solid La(C2H12B2N)3(thf) (C2H12B2N has SMILES [BH3-][N+]([BH3-])(C)C), molecular crystal, space group Pca21, 8 formula units per primitive cell, hypothetical packing copied from the Nd analogue, an ordered model of a disordered crystal by PBE0-D4//rev-vdW-DF2 (remark: the same calculation in rev-vdW-DF2 missed its lab check on differences between like compounds) → E_sub (no ZPE or thermal corrections) 118.7 kJ mol⁻¹, ΔH_subl at 298 K (est., static energy less 2RT) 113.8 kJ mol⁻¹, ΔE_disp (D4 part of the static sublimation energy) 126.5 kJ mol⁻¹
sublimation Zn3(C5H12N3)3(Et)3(s) → Zn3(C5H12N3)3(Et)3(g) (C5H12N3 has SMILES CN(C)C(=[N-])N(C)C), molecular crystal, space group P-1, Z = 2 in the primitive cell by r2SCAN-D4//rev-vdW-DF2 (remark: the same calculation in rev-vdW-DF2 missed its lab check on differences between like compounds) → E_sub (no ZPE or thermal corrections) 156.2 kJ mol⁻¹, ΔH_subl at 298 K (est., static energy less 2RT) 151.3 kJ mol⁻¹, ΔE_disp (D4 part of the static sublimation energy) 106.5 kJ mol⁻¹
solid Ir(C9H15O2)3 (C9H15O2 has SMILES CCCCC(C(C)=O)=C(C)[O-]), hypothetical P-1 molecular crystal with 2 formula units in the primitive cell, packing taken from the Co analog by r2SCAN+rVV10//rev-vdW-DF2 (remark: the same calculation in rev-vdW-DF2 missed its lab check on differences between like compounds) → E_sub (no ZPE or thermal corrections) 208.8 kJ mol⁻¹, ΔH_subl at 298 K (est., static energy less 2RT) 203.9 kJ mol⁻¹
solid Lu(C13H28N3)3 (C13H28N3 has SMILES CC(C)N=C([N-]C(C)C)N(C(C)C)C(C)C), hypothetical P21/c molecular crystal with 4 formula units in the primitive cell, packing taken from the Ce analog by r2SCAN-D4//rev-vdW-DF2 (remark: the same calculation in rev-vdW-DF2 missed its lab check on differences between like compounds) → E_sub (no ZPE or thermal corrections) 151.4 kJ mol⁻¹, ΔH_subl at 298 K (est., static energy less 2RT) 146.4 kJ mol⁻¹, ΔE_disp (D4 part of the static sublimation energy) 119.0 kJ mol⁻¹
sublimation 1/2 Zn2(C9H20N3)2(hmds)2(s) → ZnC15H38N4Si2(g) (C9H20N3 has SMILES CCN(CC)C(=[N-])N(CC)CC), molecular crystal, space group P-1, Z = 2 in the primitive cell by r2SCAN+rVV10//rev-vdW-DF2 (remark: the same calculation in rev-vdW-DF2 missed its lab check on differences between like compounds) → E_sub (no ZPE or thermal corrections) 196.0 kJ mol⁻¹, ΔH_subl at 298 K (est., static energy less 2RT) 191.1 kJ mol⁻¹
solid Ga(thd)3, molecular lattice, sp. gr. C2/c, primitive-cell Z = 4, hypothetical packing borrowed from the Sc congener, ordered version of a disordered structure by r2SCAN+rVV10//rev-vdW-DF2 (remark: the same calculation in rev-vdW-DF2 missed its lab check on differences between like compounds) → E_sub (no ZPE or thermal corrections) 155.8 kJ mol⁻¹, ΔH_subl at 298 K (est., static energy less 2RT) 150.8 kJ mol⁻¹
solid Mn(hmds)2(thf)2, molecular crystal, space group P21/c, Z = 4 in the primitive cell by r2SCAN-D4//rev-vdW-DF2 (remark: the same calculation in rev-vdW-DF2 missed its lab check on differences between like compounds) → E_sub (no ZPE or thermal corrections) 135.7 kJ mol⁻¹, ΔH_subl at 298 K (est., static energy less 2RT) 130.7 kJ mol⁻¹, ΔE_disp (D4 part of the static sublimation energy) 95.3 kJ mol⁻¹
solid Gd(C2H12B2N)3(thf) (C2H12B2N has SMILES [BH3-][N+]([BH3-])(C)C), molecular crystal, space group Pca21, 8 formula units per primitive cell, an ordered model of a disordered crystal by rev-vdW-DF2 (remark: this method missed its lab check on differences between like compounds; this functional's sublimation energies depend on the pseudopotentials) → E_sub (no ZPE or thermal corrections) 142.0 kJ mol⁻¹, ΔH_subl at 298 K (est., static energy less 2RT) 137.0 kJ mol⁻¹, energy required to separate the crystal into isolated molecules frozen at their crystal geometry 147.8 kJ mol⁻¹, energy change upon gas-phase geometry optimization of a molecule extracted from the crystal -5.8 kJ mol⁻¹
solid Ga(C9H16NO2)3 (C9H16NO2 has SMILES CCOCCN=C(C)C=C(C)[O-]), molecular crystal, space group P21/c, 4 formula units per primitive cell by r2SCAN+rVV10//rev-vdW-DF2 (remark: the same calculation in rev-vdW-DF2 missed its lab check on differences between like compounds) → E_sub (no ZPE or thermal corrections) 179.4 kJ mol⁻¹, ΔH_subl at 298 K (est., static energy less 2RT) 174.4 kJ mol⁻¹
solid Cr(C16H22Si2) (C16H22Si2 has SMILES C[Si](C)(c1ccccc1)[Si](C)(C)c1ccccc1), molecular solid crystallizing in Pnma with 4 formula units in the primitive cell by r2SCAN+rVV10//rev-vdW-DF2 (remark: the same calculation in rev-vdW-DF2 missed its lab check on differences between like compounds) → E_sub (no ZPE or thermal corrections) 127.8 kJ mol⁻¹, enthalpy of sublimation at 298 K 123.0 kJ mol⁻¹
crystalline Fe(C11H16N)2, molecular solid, space group P21212, 2 formula units in the primitive cell by PBE0-D4//rev-vdW-DF2 (remark: the same calculation in rev-vdW-DF2 missed its lab check on differences between like compounds) → E_sub (no ZPE or thermal corrections) 110.6 kJ mol⁻¹, enthalpy of sublimation at 298 K 107.2 kJ mol⁻¹, ΔE_disp (D4 part of the static sublimation energy) 130.5 kJ mol⁻¹
solid Fe(C17H23)2 (C17H23 has SMILES Cc1ccc(C)[c-]2c(C(C)C)cc(C(C)C)c12), molecular crystal, space group P-1, Z = 4 in the primitive cell by r2SCAN+rVV10//rev-vdW-DF2 (remark: the same calculation in rev-vdW-DF2 missed its lab check on differences between like compounds) → E_sub (no ZPE or thermal corrections) 158.2 kJ mol⁻¹, ΔH_subl at 298 K (est., static energy less 2RT) 153.2 kJ mol⁻¹
the sublimation 1/2 Li2(C10H18N3)2(s) → LiC10H18N3(g) (C10H18N3 has SMILES CN(C)Cc1ccc(CN(C)C)[n-]1), molecular crystal, space group P21/c, 4 formula units per primitive cell by rev-vdW-DF2 (remark: this method missed its lab check on differences between like compounds; this functional's sublimation energies depend on the pseudopotentials) → E_sub (no ZPE or thermal corrections) 194.1 kJ mol⁻¹, ΔH_subl at 298 K (est., static energy less 2RT) 189.1 kJ mol⁻¹
solid Y(thd)3(C7H10N2) (C7H10N2 has SMILES CN(C)c1ccncc1), molecular crystal, space group P21, 2 formula units per primitive cell, hypothetical crystal structure derived from that of the Tb analogue by rev-vdW-DF2 (remark: this method missed its lab check on differences between like compounds; this functional's sublimation energies depend on the pseudopotentials) → E_sub (no ZPE or thermal corrections) 217.9 kJ mol⁻¹, ΔH_subl at 298 K (est., static energy less 2RT) 212.9 kJ mol⁻¹, energy required to separate the crystal into isolated molecules frozen at their crystal geometry 238.9 kJ mol⁻¹, energy change upon gas-phase geometry optimization of a molecule extracted from the crystal -21.0 kJ mol⁻¹
sublimation of 2 mol of solid BiF5 to 1 mol of gaseous Bi2F10, chain structure, space group I4/m, 1 formula unit per primitive cell by r2SCAN+rVV10//rev-vdW-DF2 (remark: the same calculation in rev-vdW-DF2 missed its lab check on differences between like compounds; the crystal's bond lengths may be wrong, to judge by measurements) → E_sub (no ZPE or thermal corrections) 124.5 kJ mol⁻¹, enthalpy of sublimation at 298 K 119.8 kJ mol⁻¹
solid Fe(C5Me5)(C11H11) (C11H11 has SMILES Cc1ccc(C)[c-]2cccc12), molecular crystal, space group P21/c, Z = 4 in the primitive cell by r2SCAN-D4//rev-vdW-DF2 (remark: the same calculation in rev-vdW-DF2 missed its lab check on differences between like compounds) → E_sub (no ZPE or thermal corrections) 109.2 kJ mol⁻¹, ΔH_subl at 298 K (est., static energy less 2RT) 104.2 kJ mol⁻¹, ΔE_disp (D4 part of the static sublimation energy) 75.3 kJ mol⁻¹
solid Os(C5Me5)H5, molecular solid, space group P21212, 4 formula units in the primitive cell by PBE0-D4//rev-vdW-DF2 (remark: the same calculation in rev-vdW-DF2 missed its lab check on differences between like compounds) → E_sub (no ZPE or thermal corrections) 86.3 kJ mol⁻¹, enthalpy of sublimation at 298 K 80.7 kJ mol⁻¹, ΔE_disp (D4 part of the static sublimation energy) 86.2 kJ mol⁻¹
sublimation Cu4(C6H6F9O3P)4(O2CCF3)4(s) → Cu4(C6H6F9O3P)4(O2CCF3)4(g) (C6H6F9O3P has SMILES FC(F)(F)COP(OCC(F)(F)F)OCC(F)(F)F), molecular solid with C2/c symmetry, 2-formula-unit primitive cell, idealized ordered version of a disordered crystal by r2SCAN+rVV10//rev-vdW-DF2 (remark: the same calculation in rev-vdW-DF2 missed its lab check on differences between like compounds) → E_sub (no ZPE or thermal corrections) 255.9 kJ mol⁻¹, ΔH_subl at 298 K (est., static energy less 2RT) 250.9 kJ mol⁻¹
solid Al(C5Me5)2H, molecular crystal, orthorhombic, Pbca, Z = 8 by PBE0-D4//rev-vdW-DF2 (remark: the same calculation in rev-vdW-DF2 missed its lab check on differences between like compounds) → E_sub (no ZPE or thermal corrections) 96.1 kJ mol⁻¹, ΔH_subl at 298 K (est., static energy less 2RT) 91.1 kJ mol⁻¹, ΔE_disp (D4 part of the static sublimation energy) 112.9 kJ mol⁻¹
solid Hf(C11H19O4)2(NMe2)2 (C11H19O4 has SMILES CC(C)(C)OC(=O)C=C([O-])OC(C)(C)C), molecular crystal, space group P-1, 4 formula units per primitive cell, hypothetical packing copied from the Ti analogue by r2SCAN-D4//rev-vdW-DF2 (remark: the same calculation in rev-vdW-DF2 missed its lab check on differences between like compounds) → E_sub (no ZPE or thermal corrections) 122.6 kJ mol⁻¹, ΔH_subl at 298 K (est., static energy less 2RT) 117.7 kJ mol⁻¹, ΔE_disp (D4 part of the static sublimation energy) 92.0 kJ mol⁻¹
sublimation 1/2 Al2(C5H10N)2(Me)4(s) → AlC7H16N(g) (C5H10N has SMILES [NH-]C1CCCC1), molecular solid, space group P41212, 4 formula units in the primitive cell by r2SCAN+rVV10//rev-vdW-DF2 (remark: the same calculation in rev-vdW-DF2 missed its lab check on differences between like compounds) → E_sub (no ZPE or thermal corrections) 191.4 kJ mol⁻¹, enthalpy of sublimation at 298 K 185.2 kJ mol⁻¹
solid Ga2(C8H5F3NO)2(OtBu)4 (C8H5F3NO has SMILES [O-]C(=Cc1ccccn1)C(F)(F)F), hypothetical P21/c molecular crystal with 4 formula units in the primitive cell, packing taken from the Al analog by PBE0-D4//rev-vdW-DF2 (remark: the same calculation in rev-vdW-DF2 missed its lab check on differences between like compounds) → E_sub (no ZPE or thermal corrections) 142.4 kJ mol⁻¹, ΔH_subl at 298 K (est., static energy less 2RT) 137.4 kJ mol⁻¹, ΔE_disp (D4 part of the static sublimation energy) 157.8 kJ mol⁻¹
solid Yb(hmds)2(tmeda), molecular crystal, space group C2/c, 2 formula units per primitive cell by r2SCAN-D4//rev-vdW-DF2 (remark: the same calculation in rev-vdW-DF2 missed its lab check on differences between like compounds) → E_sub (no ZPE or thermal corrections) 143.1 kJ mol⁻¹, ΔH_subl at 298 K (est., static energy less 2RT) 138.1 kJ mol⁻¹, ΔE_disp (D4 part of the static sublimation energy) 94.7 kJ mol⁻¹
solid Zr(C7H15N2O)4 (C7H15N2O has SMILES CCN(C)C([O-])=NC(C)C), hypothetical P21/c molecular crystal with 4 formula units in the primitive cell, packing taken from the Hf analog by r2SCAN+rVV10//rev-vdW-DF2 (remark: the same calculation in rev-vdW-DF2 missed its lab check on differences between like compounds) → E_sub (no ZPE or thermal corrections) 188.4 kJ mol⁻¹, ΔH_subl at 298 K (est., static energy less 2RT) 183.4 kJ mol⁻¹